Q: What does r²SCAN+rVV10 give for a random solid solution of Cd0.75Sn0.25S [P63mc, #186] (remark: The cell didn't keep the structure that is given, since its atoms moved up to 2.0 Å from their sites and it was strained by 5%, so its values are those of a distorted form)?
A: The formation enthalpy is -0.6 eV per atom.

Task: estimate the DFT-HSE06 result for the Li2NbF6 (10-11) surface [P-31m, #162] (terminated by F over F and Li, from the bulk band edges).
Answer: ionisation energy 6.2 eV